SiHBr2 adsorbed on Si-terminated NbSi2(10-12) by r²SCAN+rVV10//rev-vdW-DF2 (remark: the same calculation in rev-vdW-DF2 missed its lab check; some starts fell apart, so it may be short-lived) => formation energy (against HBr(g), SiH4(g) and H2(g)) -2.52 eV
H* on Ru(0001) with 9.8 pre-adsorbed CO* per nm², simulation cell of 1.02 nm² in the surface plane by RPBE//rev-vdW-DF2 (remark: the same calculation in rev-vdW-DF2 missed its lab check on clean surfaces) => formation energy (against H2(g)) -0.28 eV, change in adsorption energy from the clean surface (positive if weaker) 0.20 eV
CH3NCH on CsCl-type RuSi(110) terminated by both Ru and Si by r²SCAN+rVV10//rev-vdW-DF2 (remark: the same calculation in rev-vdW-DF2 missed its lab check) => formation energy (against CH4(g), NH3(g) and H2(g)) 2.54 eV
CH3C(CH2)N on Ni/Si-terminated NiSi(111) by optB88-vdW//rev-vdW-DF2 (remark: the same calculation in rev-vdW-DF2 missed its lab check) => formation energy (against CH4(g), NH3(g) and H2(g)) 1.66 eV
SiBrN(CH3)2 adsorbed on Si-terminated hexagonal MoSi2(10-11) by optB88-vdW//rev-vdW-DF2 (remark: the same calculation in rev-vdW-DF2 missed its lab check) => formation energy (against CH4(g), NH3(g), SiH4(g), HBr(g) and H2(g)) -0.88 eV
N_O defect in amorphous Ga2O3, site: O, original bonds: Ga 1.86/1.94/2.05/2.08 Å, Fermi level: CBM, reference states: ½N2 and ½O2 by r2SCAN meta-GGA (remark: a learned potential made the glass; not checked against measurements, and a related check on crystals missed; one site in one model) => formation energy (charge +1) 5.64 eV, formation energy (charge -1) 3.36 eV
Co(PF3)4 adsorbed on Al/Co-terminated CoAl(110) by r²SCAN+rVV10//rev-vdW-DF2 (remark: the same calculation in rev-vdW-DF2 missed its lab check; the slab's lower magnetic state isn't used) => formation energy (against Co(s), HF(g), PH3(g) and H2(g)) -10.44 eV
CH3CHOH adsorbed on Rh(111) precovered with 9.9 CO per nm², 1.01 nm² cell by RPBE//rev-vdW-DF2 (remark: the same calculation in rev-vdW-DF2 missed its lab check on clean surfaces; includes a transfer of charge that depends on the cell, and is probably overstated) => formation energy (against CH4(g), H2O(g) and H2(g)) 2.18 eV